## Sn at the coincidence heterointerface of Rh(111) on Si-terminated 3C-SiC(111), preferred site, area per solute 0.75 nm², surface cell ratio 4:3, relative rotation 30°, residual SiC strain 0.7% / 0.7%
r2SCAN results
remark: an idealized interface, with no sites tried inside the SiC
shortest Sn-Rh distance from the solute: 2.68 Å
Bader charge of the Sn solute: 0.90 e
Hirshfeld magnetic moment of the Sn solute: 0.00 μB
Voronoi volume of the Sn solute: 14.6 Å³